Task: estimate the LDA result for Sc2AlO (space group P6_3/mmc, No. 194).
Answer: density of states within about 0.2 eV of the Fermi level 0.339 states/eV per atom

Task: estimate the PBEsol result for NaMgAs (space group P4/nmm, No. 129).
Answer: highest zone-centre vibration of the computed cell 309.8 cm⁻¹